Relaxed structures from a DFT study of Cd on Al's site at the threading mixed (a+c) dislocation in AlN (P63mc)

They can include metastable forms and reference structures, such as a clean host or a free molecule. Learned potentials proposed many of the starting structures, and made any amorphous part.

The defect in the dipole's cell (Al335CdN336, net moment 1 μB), relaxed in r2SCAN:
672
Lattice="18.421 -18.8895 1.8583 18.7425 18.8895 -2.6399 0 0 9.9566" pbc="T T T"
N 16.705 11.736 -1.47
N 22.888 11.656 -1.547
Al 27.488 7.245 -1.393
N 19.826 11.694 -1.427
N 15.296 14.492 -1.368
Al 25.933 9.859 -1.267
N 18.459 14.413 -1.253
N 21.548 14.374 -1.285
Al 24.434 7.21 -1.067
Al 13.499 9.938 -1.138
Al 26.073 4.582 -1.015
Al 15.112 7.199 -0.99
Al 22.871 9.872 -0.996
Al 24.455 12.522 -1.022
N 17.297 17.142 -0.976
N 20.38 17.092 -0.982
Al 18.26 7.21 -0.876
Al 21.367 7.2 -0.9
Al 16.654 9.914 -0.936
Al 19.784 9.892 -0.888
Al 15.138 12.646 -0.931
Al 16.837 4.511 -0.787
Al 19.96 4.515 -0.756
Al 23.039 4.518 -0.824
Al 18.296 12.595 -0.796
Al 21.4 12.568 -0.824
Al 34.512 0.971 -0.656
Al 31.484 1.129 -0.665
Al 27.906 2.026 -0.738
Al 18.687 1.815 -0.565
Al 21.775 1.816 -0.583
Al 24.855 1.85 -0.648
Al 16.946 15.324 -0.607
Al 20.059 15.279 -0.582
Al 29.573 -0.502 -0.485
N 32.047 4.799 -0.458
Al 23.593 -0.882 -0.358
Al 26.662 -0.805 -0.355
Al 18.895 18.004 -0.283
Al 33.452 3.734 -0.15
Al 25.462 -3.567 -0.083
Al 9.44 0.447 -0.067
N 30.388 -4.29 0.004
N 7.1 4.412 -0.011
Al 28.651 -3.464 0.145
Al 6.55 0.773 0.055
Al 3.494 0.862 0.057
Al 27.194 -6.248 0.208
Al 13.181 -3.684 0.234
N 8.84 7.099 0.313
Cd 30.641 3.412 0.385
Al 5.434 3.534 0.388
N 28.896 4.669 0.39
N 10.378 4.267 0.489
N 27.435 7.261 0.484
N 10.41 9.916 0.475
Al 30.358 -6.134 0.567
N 8.712 -4.667 0.628
Al 8.622 3.429 0.607
N 25.891 9.887 0.617
Al 11.767 -6.372 0.703
Al 7.198 6.205 0.707
N 11.968 7.113 0.665
N 7.166 -7.274 0.79
N 24.412 7.21 0.819
N 13.521 9.941 0.779
N 32.631 -1.612 0.908
N 26.038 4.553 0.863
Al 29.023 6.413 0.906
N 15.127 7.188 0.923
N 22.846 9.887 0.895
N 24.404 12.562 0.865
Al 10.255 -9.017 0.973
Al 10.268 -3.879 0.992
N 13.681 4.407 0.974
N 18.269 7.204 1.028
N 21.364 7.198 0.995
Al 27.467 9.017 1.043
N 16.663 9.918 0.971
N 19.776 9.901 1.011
N 15.155 12.662 0.978
Al 32.224 -3.432 1.104
N 27.938 1.935 1.147
N 16.857 4.491 1.121
N 19.975 4.502 1.144
N 23.041 4.504 1.068
Al 10.365 6.12 1.053
N 18.282 12.615 1.106
N 21.367 12.594 1.072
Al 8.74 -6.415 1.199
N 5.812 -4.576 1.163
N 34.519 1.013 1.248
Al 11.939 8.968 1.21
N 31.465 1.291 1.254
N 12.504 1.607 1.336
N 15.611 1.759 1.324
N 18.708 1.797 1.338
N 21.797 1.797 1.318
N 24.876 1.818 1.253
Al 25.983 6.345 1.324
N 16.904 15.35 1.297
N 20.008 15.315 1.319
N 29.548 -0.549 1.385
Al 27.609 3.731 1.427
Al 13.557 6.253 1.429
Al 24.406 8.986 1.377
Al 13.518 11.777 1.374
N 7.79 -1.971 1.498
N 20.533 -0.912 1.549
N 23.613 -0.905 1.542
N 26.669 -0.845 1.539
Al 12.164 3.434 1.549
Al 15.076 9.017 1.47
Al 22.905 11.652 1.541
N 4.718 -1.839 1.601
N 11.324 -1.332 1.637
N 14.359 -0.998 1.64
N 17.447 -0.922 1.579
Al 34.257 -0.816 1.597
Al 16.715 6.31 1.608
Al 19.839 6.308 1.646
Al 22.927 6.304 1.558
Al 18.221 9.008 1.59
Al 21.33 8.987 1.561
Al 16.691 11.719 1.599
N 18.846 18.045 1.615
N 22.331 -14.39 1.708
N 19.226 -14.341 1.713
Al 7.375 -3.751 1.725
Al 15.324 3.578 1.728
Al 24.608 3.629 1.666
N 33.359 3.766 1.739
Al 19.824 11.683 1.652
Al 15.262 14.445 1.694
N 16.209 -14.27 1.849
N 19.253 -3.616 1.764
N 22.354 -3.623 1.752
N 25.486 -3.597 1.826
Al 31.311 -0.56 1.786
N 9.414 0.479 1.795
Al 18.453 3.609 1.789
Al 21.548 3.607 1.77
Al 18.436 14.386 1.821
Al 21.534 14.353 1.798
Al 18.844 -17.988 1.934
N 20.937 -11.687 1.868
N 24.084 -11.737 1.935
N 22.554 -9.021 1.941
N 20.946 -6.319 1.884
N 24.072 -6.324 1.932
N 16.181 -3.635 1.868
N 6.558 0.814 1.944
Al 26.475 0.988 1.91
Al 29.575 1.358 1.948
N 17.843 -11.642 1.954
N 19.436 -8.991 1.955
N 17.85 -6.306 1.962
Al 4.383 -3.648 1.977
N 28.67 -3.479 2.044
Al 14.131 0.83 2.018
N 3.512 0.891 1.956
Al 17.203 0.894 2.002
Al 20.288 0.902 1.991
Al 23.378 0.913 1.962
Al 33.066 1.975 2.013
N 16.351 -8.969 2.117
N 25.699 -9.029 2.07
N 27.223 -6.264 2.118
N 13.155 -3.759 2.101
Al 17.276 17.111 2.099
Al 20.354 17.067 2.094
Al 20.741 -15.301 2.206
N 14.782 -11.574 2.209
N 14.781 -6.339 2.18
Al 19.025 -1.806 2.221
Al 22.109 -1.805 2.203
Al 25.198 -1.769 2.224
Al 28.287 -1.64 2.235
Al 11.173 0.518 2.183
Al 17.688 -15.265 2.278
Al 15.954 -1.827 2.289
Al 9.489 -1.498 2.337
Al 6.338 -1.022 2.278
Al 3.234 -0.929 2.33
N 5.454 3.569 2.295
Al 19.376 -12.582 2.438
Al 22.477 -12.619 2.423
N 13.266 -8.964 2.434
Al 20.822 -4.51 2.389
Al 23.943 -4.502 2.42
Al 12.904 -1.969 2.398
Al 20.986 -9.904 2.511
Al 19.41 -7.201 2.526
Al 22.512 -7.214 2.505
N 30.408 -6.139 2.489
Al 17.747 -4.507 2.458
N 8.635 3.432 2.497
N 30.286 3.697 2.532
Al 16.316 -12.531 2.604
Al 17.902 -9.878 2.606
Al 24.109 -9.932 2.564
Al 25.652 -7.198 2.618
N 11.714 -6.338 2.582
Al 27.12 -4.418 2.576
N 7.226 6.223 2.616
N 11.721 -11.588 2.651
Al 16.35 -7.198 2.687
Al 14.722 -4.551 2.653
Al 8.191 1.588 2.653
Al 5.109 1.739 2.655
Al 2.028 1.798 2.652
Al 31.89 4.608 2.697
Al 27.249 -9.949 2.764
N 10.141 -3.657 2.763
N 28.936 6.391 2.783
Al 14.845 -9.841 2.858
N 10.202 -8.989 2.853
Al 28.802 -7.123 2.882
N 27.415 8.996 2.927
Al 13.304 -12.47 2.99
Al 13.296 -7.203 3.002
N 32.167 -3.447 2.983
N 10.42 6.122 2.975
N 8.684 -6.359 3.078
Al 11.703 -4.55 3.099
Al 30.428 -4.305 3.091
Al 7.1 4.372 3.051
N 11.973 8.957 3.127
N 25.921 6.316 3.213
Al 11.788 -9.848 3.251
N 27.48 3.663 3.291
N 13.585 6.239 3.339
N 24.365 8.97 3.267
N 13.544 11.786 3.291
Al 10.261 -7.244 3.446
N 12.144 3.445 3.442
Al 8.809 7.085 3.374
N 15.093 9.015 3.381
N 22.887 11.657 3.431
N 34.214 -0.776 3.492
Al 29.003 4.665 3.472
N 16.71 6.296 3.513
N 19.814 6.291 3.546
N 22.884 6.279 3.453
N 18.218 9.007 3.493
N 21.309 8.981 3.457
Al 10.382 9.909 3.537
N 16.705 11.736 3.508
N 7.276 -3.665 3.591
N 15.302 3.557 3.634
N 24.535 3.587 3.558
Al 10.422 4.293 3.574
Al 27.469 7.258 3.583
N 19.826 11.695 3.552
N 15.295 14.494 3.61
Al 8.831 -4.624 3.746
N 31.283 -0.559 3.655
N 18.418 3.584 3.692
N 21.498 3.575 3.669
Al 11.949 7.122 3.726
Al 25.929 9.864 3.712
N 18.458 14.414 3.726
N 21.547 14.374 3.693
N 18.858 -17.956 3.836
N 26.437 0.945 3.814
N 29.553 1.335 3.838
Al 13.498 9.937 3.84
Al 7.214 -7.254 3.887
N 4.315 -3.602 3.869
N 14.105 0.796 3.913
N 17.167 0.86 3.902
N 20.246 0.868 3.892
N 23.332 0.873 3.863
N 33.023 2.032 3.895
Al 24.426 7.213 3.911
Al 32.633 -1.674 3.988
Al 13.657 4.449 4.035
Al 26.039 4.584 3.964
Al 15.111 7.199 3.989
Al 16.653 9.915 4.042
Al 22.869 9.874 3.982
Al 24.453 12.524 3.957
Al 15.138 12.647 4.046
N 17.295 17.146 4.003
N 20.379 17.093 3.996
N 20.748 -15.273 4.109
N 18.985 -1.839 4.12
N 22.072 -1.838 4.104
N 25.168 -1.807 4.125
N 28.254 -1.691 4.129
N 11.155 0.55 4.058
Al 18.258 7.21 4.102
Al 21.363 7.201 4.078
Al 19.783 9.893 4.09
N 17.663 -15.234 4.176
N 15.912 -1.865 4.186
N 9.429 -1.388 4.24
N 6.279 -0.968 4.181
N 3.178 -0.883 4.23
Al 27.893 2.035 4.241
Al 16.835 4.511 4.191
Al 19.956 4.515 4.223
Al 23.026 4.519 4.156
Al 18.295 12.595 4.182
Al 21.399 12.568 4.154
N 19.37 -12.564 4.335
N 22.487 -12.596 4.326
Al 5.826 -4.598 4.26
N 20.794 -4.532 4.29
N 23.928 -4.523 4.328
N 12.884 -2.024 4.277
Al 34.492 0.973 4.328
Al 31.424 1.212 4.333
Al 24.849 1.848 4.33
N 20.98 -9.896 4.411
N 19.385 -7.21 4.423
N 22.504 -7.221 4.409
N 17.705 -4.536 4.352
Al 12.505 1.672 4.406
Al 15.594 1.789 4.398
Al 18.685 1.815 4.413
Al 21.773 1.815 4.395
Al 16.945 15.326 4.37
Al 20.058 15.28 4.396
N 16.291 -12.518 4.494
N 17.879 -9.874 4.499
N 24.12 -9.926 4.471
N 25.663 -7.209 4.531
N 14.661 -4.586 4.538
N 27.121 -4.449 4.493
Al 29.569 -0.494 4.496
N 8.14 1.651 4.544
Al 17.377 -17.046 4.561
N 16.305 -7.215 4.577
Al 7.737 -2.045 4.597
Al 20.511 -0.894 4.626
Al 23.592 -0.884 4.621
Al 26.659 -0.808 4.623
N 1.981 1.84 4.551
N 5.067 1.786 4.554
N 31.833 4.655 4.599
N 27.277 -9.958 4.68
N 14.798 -9.859 4.746
Al 4.687 -1.871 4.679
Al 11.293 -1.214 4.732
Al 14.344 -0.956 4.717
Al 17.429 -0.899 4.656
Al 18.895 18.004 4.695
Al 19.241 -14.375 4.797
Al 22.344 -14.419 4.782
N 28.834 -7.14 4.8
Al 19.238 -3.601 4.843
Al 22.332 -3.605 4.826
Al 33.393 3.705 4.825
Al 16.192 -14.316 4.945
N 13.227 -12.497 4.876
Al 20.945 -11.702 4.946
N 13.239 -7.23 4.887
Al 25.461 -3.569 4.896
Al 9.44 0.447 4.911
Al 24.076 -11.75 5.004
Al 17.862 -11.665 5.038
Al 19.441 -8.994 5.036
Al 22.546 -9.02 5.015
Al 17.852 -6.298 5.046
Al 20.937 -6.309 4.962
Al 24.053 -6.309 5.005
N 11.619 -4.63 4.968
N 30.387 -4.291 4.983
Al 16.179 -3.611 4.953
Al 6.548 0.774 5.033
Al 3.49 0.863 5.036
N 7.097 4.412 4.967
N 11.735 -9.867 5.133
Al 25.678 -9.029 5.137
Al 28.65 -3.464 5.123
Al 16.369 -8.981 5.207
Al 27.194 -6.249 5.187
Al 13.181 -3.684 5.213
Al 14.811 -11.635 5.302
N 10.201 -7.273 5.326
Al 14.802 -6.321 5.275
N 28.946 4.67 5.323
N 8.839 7.098 5.291
Al 5.43 3.534 5.366
Al 13.309 -8.982 5.528
Al 30.358 -6.135 5.545
N 10.377 4.267 5.466
N 27.425 7.264 5.462
N 10.41 9.916 5.453
N 8.712 -4.665 5.607
Al 8.62 3.429 5.585
N 11.967 7.113 5.644
N 25.889 9.888 5.596
Al 11.773 -11.61 5.75
Al 11.766 -6.371 5.682
Al 30.52 3.904 5.683
Al 7.197 6.205 5.685
N 7.164 -7.27 5.768
N 26.045 4.562 5.844
N 24.408 7.212 5.797
N 13.521 9.94 5.757
N 24.404 12.562 5.844
N 32.633 -1.608 5.892
Al 29.008 6.426 5.873
N 15.127 7.188 5.901
N 16.663 9.917 5.949
N 22.845 9.888 5.874
Al 10.252 -9.014 5.951
Al 10.268 -3.877 5.972
N 13.681 4.407 5.952
N 23.042 4.506 6.048
Al 10.364 6.12 6.031
N 18.269 7.203 6.006
N 21.363 7.198 5.973
Al 27.465 9.02 6.024
N 19.776 9.901 5.989
N 15.156 12.658 5.955
N 5.812 -4.575 6.141
Al 32.225 -3.43 6.081
N 27.954 1.964 6.128
N 16.857 4.491 6.099
N 19.975 4.502 6.123
N 18.282 12.614 6.085
N 21.367 12.594 6.05
Al 8.739 -6.413 6.178
N 34.505 1.022 6.231
N 31.449 1.345 6.226
N 24.881 1.822 6.229
Al 11.939 8.968 6.188
N 12.504 1.607 6.314
N 15.611 1.758 6.302
N 18.709 1.796 6.316
N 21.798 1.798 6.296
Al 25.977 6.353 6.307
N 16.905 15.347 6.275
N 20.009 15.314 6.297
N 29.547 -0.524 6.364
Al 27.619 3.756 6.399
Al 13.557 6.253 6.407
Al 15.076 9.016 6.448
Al 24.404 8.987 6.357
Al 13.519 11.776 6.352
N 17.324 -17.003 6.458
N 7.79 -1.97 6.477
N 20.533 -0.912 6.527
N 23.614 -0.903 6.52
N 26.672 -0.838 6.516
Al 12.164 3.434 6.528
Al 22.926 6.305 6.538
Al 21.329 8.987 6.539
Al 22.905 11.652 6.52
N 4.718 -1.839 6.58
N 11.323 -1.333 6.615
N 14.358 -0.999 6.619
N 17.447 -0.922 6.557
Al 34.258 -0.809 6.58
Al 24.612 3.632 6.644
Al 16.715 6.31 6.586
Al 19.839 6.308 6.625
Al 18.221 9.007 6.568
Al 16.692 11.716 6.578
Al 19.824 11.682 6.631
N 18.849 18.042 6.593
N 22.323 -14.39 6.686
N 19.205 -14.342 6.692
Al 7.375 -3.751 6.703
N 19.252 -3.618 6.743
N 22.354 -3.622 6.73
Al 31.314 -0.538 6.739
Al 15.324 3.578 6.706
Al 21.55 3.608 6.749
N 33.397 3.784 6.697
Al 15.266 14.437 6.672
N 16.145 -14.274 6.829
N 20.933 -11.689 6.846
N 16.18 -3.637 6.847
N 25.487 -3.594 6.804
N 9.414 0.479 6.773
Al 18.453 3.609 6.767
Al 18.437 14.384 6.799
Al 21.534 14.352 6.777
Al 18.836 -17.985 6.915
N 24.082 -11.738 6.913
N 17.832 -11.648 6.931
N 19.432 -8.994 6.933
N 22.553 -9.022 6.919
N 17.847 -6.31 6.94
N 20.945 -6.32 6.863
N 24.072 -6.323 6.91
N 6.558 0.814 6.923
N 3.511 0.891 6.934
Al 23.382 0.915 6.939
Al 26.487 0.997 6.882
Al 29.609 1.402 6.919
N 25.699 -9.028 7.048
Al 4.383 -3.647 6.955
N 28.673 -3.473 7.021
Al 14.132 0.83 6.996
Al 17.203 0.893 6.98
Al 20.29 0.902 6.969
Al 33.051 2.005 6.994
N 16.343 -8.981 7.096
N 27.223 -6.261 7.097
N 13.155 -3.76 7.08
Al 17.28 17.107 7.077
Al 20.356 17.065 7.072
Al 20.729 -15.299 7.183
N 14.762 -11.609 7.185
N 14.781 -6.342 7.159
Al 19.025 -1.806 7.199
Al 22.11 -1.804 7.181
Al 25.201 -1.764 7.201
Al 28.293 -1.629 7.208
Al 11.174 0.518 7.161
Al 17.656 -15.26 7.25
Al 15.953 -1.828 7.268
Al 9.488 -1.496 7.315
Al 6.338 -1.022 7.256
Al 3.233 -0.929 7.308
N 5.454 3.569 7.273
Al 19.37 -12.583 7.416
Al 22.474 -12.619 7.401
N 13.265 -8.971 7.412
Al 17.747 -4.509 7.436
Al 20.822 -4.51 7.367
Al 23.944 -4.5 7.399
Al 12.904 -1.97 7.376
Al 20.985 -9.905 7.489
Al 24.108 -9.932 7.542
Al 19.409 -7.203 7.504
Al 22.512 -7.214 7.483
N 30.408 -6.139 7.468
N 8.635 3.432 7.475
N 30.424 3.733 7.461
Al 16.311 -12.538 7.589
N 11.71 -11.587 7.622
Al 17.9 -9.882 7.584
Al 25.653 -7.197 7.596
N 11.714 -6.341 7.561
Al 14.722 -4.553 7.632
Al 27.122 -4.414 7.554
Al 8.191 1.588 7.631
Al 5.109 1.739 7.632
Al 2.028 1.798 7.629
N 7.226 6.223 7.594
Al 27.249 -9.949 7.742
Al 16.347 -7.205 7.665
N 10.142 -3.659 7.743
Al 31.996 4.65 7.703
Al 14.838 -9.856 7.835
N 10.201 -8.991 7.832
N 28.958 6.374 7.753
Al 28.802 -7.123 7.86
N 27.421 8.987 7.906
Al 13.283 -12.481 7.951
Al 13.297 -7.208 7.981
N 32.173 -3.458 7.96
Al 7.101 4.372 8.029
N 10.42 6.121 7.954
N 8.684 -6.36 8.056
Al 11.703 -4.553 8.077
Al 30.43 -4.306 8.068
N 11.974 8.957 8.105
Al 11.787 -9.849 8.233
N 25.932 6.313 8.193
N 24.368 8.967 8.245
N 27.543 3.677 8.269
N 13.585 6.239 8.318
N 13.544 11.786 8.269
Al 10.261 -7.244 8.424
N 12.145 3.445 8.42
N 22.89 6.279 8.432
Al 8.809 7.086 8.352
N 15.094 9.015 8.359
N 21.311 8.98 8.435
N 34.218 -0.779 8.472
N 24.559 3.589 8.534
Al 29.104 4.647 8.453
N 16.711 6.296 8.492
N 19.816 6.291 8.525
N 18.219 9.007 8.471
Al 10.382 9.909 8.515
N 7.276 -3.666 8.57
N 31.285 -0.594 8.61
N 15.303 3.558 8.613
N 21.507 3.576 8.647
Al 10.423 4.293 8.552
Al 8.831 -4.625 8.724
N 18.421 3.584 8.671
Al 11.949 7.122 8.704
N 18.855 -17.956 8.815
N 4.316 -3.602 8.847
N 23.337 0.877 8.841
N 26.444 0.951 8.785
N 29.583 1.333 8.824
Al 7.214 -7.253 8.866
N 14.105 0.796 8.891
N 17.168 0.861 8.88
N 20.248 0.869 8.87
N 33.044 2.032 8.878
Al 32.641 -1.698 8.953
N 11.155 0.55 9.036
Al 13.658 4.449 9.013
N 20.751 -15.273 9.085
N 17.674 -15.231 9.144
N 18.986 -1.838 9.098
N 22.074 -1.836 9.082
N 25.17 -1.803 9.103
N 28.253 -1.688 9.103
Al 5.826 -4.598 9.239
N 15.913 -1.865 9.164
N 9.429 -1.387 9.218
N 6.279 -0.968 9.159
N 3.179 -0.884 9.209
N 19.374 -12.562 9.313
N 22.488 -12.596 9.304
N 17.706 -4.534 9.33
N 20.795 -4.531 9.268
N 23.929 -4.521 9.306
N 12.884 -2.024 9.255
N 20.982 -9.895 9.389
N 24.12 -9.926 9.45
N 19.387 -7.208 9.401
N 22.505 -7.22 9.387
Al 12.505 1.672 9.385
Al 15.595 1.789 9.376
Al 17.375 -17.041 9.535
N 16.301 -12.508 9.475
N 17.883 -9.87 9.477
N 25.664 -7.209 9.509
N 14.662 -4.586 9.516
N 27.122 -4.447 9.47
N 8.141 1.651 9.522
N 1.987 1.84 9.528
N 5.069 1.786 9.532
N 16.308 -7.211 9.553
Al 7.738 -2.046 9.576
Al 17.43 -0.898 9.634
Al 20.512 -0.893 9.604
N 27.277 -9.958 9.659
N 14.805 -9.848 9.719
Al 4.688 -1.872 9.657
Al 11.293 -1.215 9.711
Al 14.345 -0.956 9.695
Al 19.249 -14.374 9.774
Al 22.347 -14.419 9.76
N 13.249 -12.463 9.811
N 28.834 -7.14 9.779
Al 19.239 -3.599 9.821
Al 22.333 -3.603 9.804
Al 16.223 -14.309 9.922
Al 20.948 -11.701 9.924
N 13.241 -7.23 9.864
Al 20.938 -6.307 9.94
N 11.62 -4.631 9.946
Al 16.179 -3.61 9.931
Al 24.077 -11.75 9.982
Al 17.87 -11.659 10.019
Al 19.444 -8.991 10.015
Al 22.548 -9.019 9.993
Al 17.854 -6.296 10.023
Al 24.054 -6.308 9.983
N 11.739 -9.869 10.114
Al 25.679 -9.029 10.116
Al 16.374 -8.974 10.185
Al 14.821 -11.619 10.282
N 10.202 -7.275 10.304
Al 14.803 -6.321 10.252
Al 13.314 -8.981 10.507
Al 11.797 -11.618 10.728
N 17.339 -17.002 11.432
